First-principles data

EAM (force field) predicts that FeNi4Pt4 (space group I4/mmm) has a volume of 12.4 Å3/atom.
SevenNet-0 (machine-learned potential) predicts that TiMoN (space group I4_1md) has a volume of 12.5 Å3/atom.
r²SCAN predicts that BaNiGa2 (space group Cmcm) has a volume of 21.9 Å3/atom.
rSCAN gives A15 Nb3Al a volume of 17.3 Å3/atom.